{"compound": "Ba₂Sr₄N₃H₃", "space_group": "C2/m, #12", "method": "WC", "remark": "doubtful: it includes the strain energy of another functional's geometry", "mixing enthalpy with respect to P3̄m1 Ba₂NH and P3̄m1 Sr₂NH [meV per atom]": 3.604}